SnPbSi2S6 (R3)
functional: DFT-PBEsol
formation enthalpy: -0.41 eV atom⁻¹